DFT results

When a C atom (in C12H31AlN3; bonded to 2 H, N and C; C-N 1.45 Å, C-C 1.53 Å; one of 4 alike) of reacted Al(NEt2)3 (turned into C12H31AlN3 (with H from the slab, on O)) on (101)-oriented α-cristobalite SiO2 with a single-silanol surface concentration of 4.9 × 10¹⁴ cm⁻² (0.61 nm⁻² coverage) is calculated with PBEsol ΔSCF on r2SCAN+rVV10 geometries (remark: its lab check passed, but had no case like this; other products may be lower), the BE(C 1s) relative to E_vac of the surface prior to adsorption (single-line experimental calibration) is 290.90 eV.
When a C atom (in C2H5; bonded to 3 H and C) of the adsorbed product of the step ZnEt2 → ZnEt* + Et* on Ru(0001) (clean surface) (0.99 nm⁻² coverage) is calculated with r2SCAN ΔSCF on r2SCAN+rVV10 geometries (remark: its lab check passed, but had no case like this; the product may have lower forms), the binding energy Eb of the carbon 1s level with respect to the Fermi energy after calibration to one experimental line is 284.43 eV.